Simulation summary

With r2SCAN meta-GGA, we obtain for tetragonal LaAg$_2$Al$_2$ [P4/nmm] a ρ of 6.36 g/cm³, an energy above the lowest-energy combination of other phases of 24 meV/atom, an E$_{coh}$ per atom of 3.75 eV per atom and a density of states at the Fermi level of 0.60 per eV per atom.
With an independent-particle absorption spectrum (r2SCAN+U, shifted to HSE06's gap), we obtain for CaFe3Ti4O12 [Im-3] (gap: HSE06, wavelength: 589, thickness: 500) a calculated absorption onset offset E$_{onset}$ − E$_g$ of 0.32 eV, an optical constant n at 589 nm of 2.66 and a Δn at 589 nm of 0.000.
With r2SCAN meta-GGA, we obtain for CuInSe2 [P-4m2] a magnetic moment of 0.00 μB/atom.
With r2SCAN meta-GGA, we obtain for rhombohedral NaGdO$_2$ [R$\bar{3}$m] a ρ of 6.17 g/cm³, an energy above the lowest-energy combination of other phases of 22 meV/atom and an E$_{coh}$ per atom of 5.63 eV per atom.
Calculations on an orthorhombic Ca$_7$Pb$_3$O$_2$(010) slab [Cmmm] with r2SCAN meta-GGA yield a r2SCAN-calculated energy of nondissociative adsorption of N$_2$ of -0.26 eV.
With r2SCAN meta-GGA, we obtain for tetragonal RaPd$_2$P$_4$ [I4/mmm] a volume per atom of 20.4 Å³ per atom.
With r2SCAN meta-GGA, we obtain for trigonal NiAuSb$_2$ [P$\bar{3}$m1] a bulk modulus B of 103 GPa.
With r2SCAN meta-GGA, we obtain for hexagonal U$_2$RhGa$_3$ [P6$_3$/mmc] a magnetic moment of 0.00 μB/atom.
With r2SCAN meta-GGA, we obtain for monoclinic Ti$_{15}$IrSi$_{16}$ [Cm] a heat of formation of -0.74 eV per atom.
With HSE06 hybrid DFT, we obtain for monoclinic Zn$_3$TeS$_2$ [Cc] a calculated lowest direct bandgap of 2.50 eV, a ρ of 4.74 g/cm³ and an energy above the lowest-energy combination of other phases of 41 meV/atom.
With r2SCAN meta-GGA, we obtain for the (011) surface of Zr3SiN [Cmcm] a specific surface energy of 2.13 J/m².
Calculations on the (001) surface of Ti4MoN4 [I4/m] with r2SCAN meta-GGA yield a F adsorption energy (r2SCAN) of -1.977 eV.
Calculations on tetragonal Gd$_2$Ru$_2$In [P4/mbm] with r2SCAN meta-GGA yield a shear modulus G of 19 GPa and a modulus of elasticity of 53 GPa.
With r2SCAN+rVV10, we obtain for orthorhombic Zr$_3$GaO [Cmcm] a bulk modulus B of 156 GPa.
With r2SCAN meta-GGA, we obtain for MoCu3Si8P12 [P1] a volume per atom of 18.1 Å³ per atom.
With G0W0 from r2SCAN, we obtain for orthorhombic ScAlN$_2$ [Pmc2$_1$] a bandgap calculated with G0W0 of 4.50 eV.